Computed values

Si in P43212 by GFN1-xTB (tight binding) -> B0 65 GPa; vs experiment: Si (Fd-3m): bulk modulus 97.7 GPa
CaZn in Pm-3m by PBEsol+D3(BJ) -> B0 43 GPa
tetragonal TaWNb₂Si₄As₄ in I4mm, no. 107 by PBEsol -> B0 175 GPa
wurtzite-derived Mg₂PN₃ by PBEsol -> B0 157 GPa
hexagonal Lu₃NiGa₂Ge₃ in P6̄2m, no. 189 by PET-OMat-S (machine-learned potential) -> B0 76 GPa
Cr3W6Ta2 in C2/m by PET-OMat-S (machine-learned potential) -> B0 252 GPa
rhombohedral K₅AgAs₂ in R3̄m, no. 166, using the Rb₅AgAs₂ cell parameters by r2SCAN -> B0 11 GPa
monoclinic Fe₃Ir₂Pt₄Ni₃ in P2/m, no. 10 by PET-OMat-S (machine-learned potential) -> B0 119 GPa
RbRhS2 in R3m by PET-OMAD-S (machine-learned potential) -> B0 70 GPa
tetragonal Fe₂CoNi₉ in P4/mmm, no. 123 by MACE-MPA-0 (machine-learned potential) -> B0 213 GPa
YAgAl in Imm2 by HSE06 -> B0 77 GPa
rhombohedral MgCd₃STe₃ in R3m, no. 160 by PBEsol -> B0 43 GPa